Crystal & System & Theory & Mean length of the stretching bonds [Å] \\
\hline
OH-terminated α-cristobalite SiO$_{2}$(101) with 4.9 single Si-OH groups per nm² & band of the O-H stretch of OH bonded to Si (2 modes per cell) at the reacting site before the step O-SiMe3* + [AlMe2(OiPr)]2 → O-Al2Me3(OiPr)2* + SiMe4 (earlier: SiMe3(NMe2) binds at O-H and loses NMe2 as HNMe2), in-plane cell area of 1.6 nm² & PBEsol & 0.977 \\